PBEsol run on CuSrSi (P-6m2, hexagonal), wavelength: 555, thickness: 10 finished: ΔR between polarizations at 555 nm = 44 points
r²SCAN run on orthorhombic CuTe finished: ΔR between polarizations at 555 nm = 69 points
r²SCAN run on Nb3KS6 (P6_322, hexagonal), wavelength: 555, thickness: 200 finished: ΔR between polarizations at 555 nm = 18 points
r²SCAN run on CuKTe2 (P4/nmm, tetragonal) finished: ΔR between polarizations at 555 nm = 38 points
PBEsol run on SnLi3 (Fm-3m, cubic), wavelength: 555, thickness: 10 finished: ΔR between polarizations at 555 nm = 0 points